With r²SCAN+rVV10, we obtain for F2/Ir(111), clean surface (coverage 0.98 per nm², reacted: split into 2 × F (on Ir), 1 F-F bond opened) a shortest bond from adsorbate F to surface Ir of 1.93 angstrom.